First-principles data

Compound & Symmetry & Case & Functional & Remark & Result \\
\hline
Rh2Si & Pnma & 0.2 at.% excess Rh & r2SCAN + transition-state theory with r2SCAN vibrations & this method missed its lab check on diffusion in compounds; a lower path may exist & E$_a$ of the net-transport (non-tracer) diffusivity of Si along a at 300 °C 3.06 eV; log10 of the mass-transport (non-tracer) diffusion coefficient of Si along the a axis in cm²/s at 100 °C -43.8; log10 of the mass-transport (non-tracer) diffusion coefficient of Si along the a axis in cm²/s at 300 °C -29.5; log10 of the mass-transport (non-tracer) diffusion coefficient of Si along the a axis in cm²/s at 400 °C -25.5; pre-exponential term D$_0$ of Si diffusion along [100] (net transport, not tracer) 0.003 cm²/s; activation volume for net-transport (non-tracer) diffusion of Si along the a axis 0.92 atomic volumes \\
Σ7 (321)[-111] symmetric tilt grain boundary in bcc V & - & - & r2SCAN + Landauer transport & this method missed its lab check; may be that of a magnetically ordered state, which other functionals don't give & resistance-area product 0.602 fΩ m²; 1 − T̄ (T̄ = mean electron transmission probability) 56.0 %; G/A (Landauer) 0.9298 ×10¹⁵ S/m² \\
aqueous cleavage of the Ge-F bond of [GeF5-F]²⁻ by OH⁻ & - & dissociative mechanism, 3 additional explicit waters, etchant concentration 1 mol/L & ωB97M-V/SMD//B3LYP-D4 & this method missed its lab check; continuum solvation is poor at so high a charge; rough, as its top isn't a saddle & gas-phase electronic component of the free-energy barrier at 25 °C 553.4 kJ mol⁻¹; continuum solvation contribution to the Gibbs energy of activation at 25 °C -469.3 kJ mol⁻¹; zero-point correction to the Gibbs free energy barrier at 25 °C 8.5 kJ mol⁻¹; finite-temperature enthalpy correction to the Gibbs free energy barrier (without ZPVE) at 25 °C -0.5 kJ mol⁻¹; entropy correction (-TΔS) to the Gibbs activation energy at 25 °C 50.7 kJ mol⁻¹ \\
cleavage of the Si–C bond by aqueous HF$_2$⁻ in the Si(NH$_2$)$_3$-CH$_2$SiH$_3$ cluster model of SiCN & - & 3 added explicit waters, c(etchant) = 1 mol/L, along the associative path & ωB97M-V/SMD//B3LYP-D4 & this method missed its lab check; the change with temperature is unreliable; probably overstates the barrier, as another protonated group would leave first & Δ‡G at 80 °C (greatest increase from the reactants or any preceding local minimum, counting those off the path) 117.3 kJ mol⁻¹; log10 of the per-bond transition state theory rate in s⁻¹ at 80 °C in 1 M etchant -4.5 \\
bare W(110) & - & dimethylbis(methylcyclopentadienyl)hafnium adsorbed, 1.13 nm² cell & optB88-vdW//r2SCAN+rVV10 & not checked against measurements; crowded by its periodic images; the adsorbed molecule has a nearly broken bond & non-dissociative adsorption energy (negative if bound) -1.90 eV \\
an isolated pair of neutral Hf and Pt atoms & - & lowest electronic state found, relative to the separate atoms & scalar-relativistic r2SCAN & not checked against measurements; lacks spin-orbit coupling, which matters here & interaction energy ΔE$_{int}$ at 1.8 Å -0.860 eV; interaction energy ΔE$_{int}$ at 2 Å -4.747 eV \\
OH-terminated amorphous HfO$_2$ (6.7 OH nm⁻²) & - & reaction [C5HF6O2]* + HfCp(NMe2)3 → NMe2* + [C5HF6O2]Hf(C5H5)(NMe2)2* (HfCp(NMe2)3 = (cyclopentadienyl)tris(dimethylamido)hafnium) at a full inhibitor layer of hexafluoroacetylacetone (enol) (bound by Hhfac + OH* → C5HO2F6* + H2O; 2.5 per nm²), cell footprint 1.19 nm², gas pressure set to 10 Pa & transition-state theory on HSE06-D3(BJ)//r2SCAN+rVV10 & not checked against measurements; from a constrained structure, not a true saddle; one patch of a glass that a learned potential made; the final products' energy is unknown; with estimated vibrations & log10(net TOF / s⁻¹) at 150 °C, without competing reactions -56.1; log10(net TOF / s⁻¹) at 250 °C, without competing reactions -46.8; log10(net TOF / s⁻¹) at 350 °C, without competing reactions -40.4 \\
the CsCl-type NiAl(110) / 4 atomic planes of bcc Mo(110) / CsCl-type NiAl(110) junction & - & listed from the bottom up, matched at 4:6:4 surface cells, strained by up to 2.5%, each crystal's close-packed rows turned from the last one's by 16° then 16° & LAK + Landauer transport & the same calculation in r2SCAN missed its lab check on sharp joins of pure metals; an idealized interface & resistance-area product 1.97 fΩ m²; 1 − T̄ (T̄ = mean electron transmission probability) 67.4 %; G/A (Landauer) 0.3426 ×10¹⁵ S/m² \\
clean Cu(111) surface & - & reaction [I]* + HfCp(NMe2)3 → NMe2* + [I]Hf(C5H5)(NMe2)2 (HfCp(NMe2)3 = (cyclopentadienyl)tris(dimethylamido)hafnium) at a full inhibitor layer of iodoethane (bound by EtI → C2H5* + I*; 2.7 per nm²), cell footprint 1.48 nm², gas pressure set to 10 Pa & transition-state theory on optB88-vdW//r2SCAN+rVV10 & not checked against measurements; from a constrained structure, not a true saddle; with estimated vibrations & log10 of the surface reaction rate constant relative to the adsorbed state, k in s⁻¹, T = 250 °C -5.5 \\
gaseous MoSCl & - & name: chlorosulfidomolybdenum & B2GP-PLYP-D3(BJ)//ωB97X-D3(BJ) & not checked against measurements & EA (vertical) 1.68 eV; adiabatic electron affinity 1.91 eV \\
amorphous In-Ga-Zn oxide (In:Ga:Zn = 2:1:2) & - & In atom (with a share of the trapped electrons; neighbours O at 2.15, 2.15, 2.17 and 2.20 Å; nearest metal Zn at 2.73 Å; 1.88 Å from the defect) at an O vacancy (charge 0; the missing O was bonded to 1 In, 1 Ga and 2 Zn; nearest metals Zn at 1.5 Å, Ga at 1.7 Å, In at 1.9 Å, Zn at 2.6 Å and Zn at 3.6 Å) & r2SCAN meta-GGA & such values missed their lab check, which had only other elements; a learned potential made the glass & ¹¹⁵In C_Q -82 MHz; asymmetry parameter of the nuclear quadrupole interaction 0.52 \\
amorphous Ga2O3 & - & Ga atom (neighbours O at 1.78, 1.85, 1.89, 1.91 and 2.32 Å; nearest metal Ga at 2.92 Å; 4.92 Å from the defect) at an O vacancy (charge +1; the missing O was bonded to 3 Ga; nearest metals Ga at 1.9 Å, Ga at 2.4 Å, Ga at 3.0 Å, Ga at 3.2 Å and Ga at 3.7 Å) & HSE06 on r2SCAN geometries & not checked against measurements; a learned potential made the glass; this method's Ga and In couplings were 30 to 70% too small in two measured radicals; the isotropic part lacks core polarization; this form is never the stable one in HSE06 & isotropic component of the ⁶⁹Ga hyperfine coupling tensor 21.8 MHz; ⁶⁹Ga hyperfine tensor principal component with the smallest absolute value 20.6 MHz; principal value of A(⁶⁹Ga) with the second-largest magnitude 21.3 MHz; principal ⁶⁹Ga HFCC (largest in magnitude) 23.5 MHz \\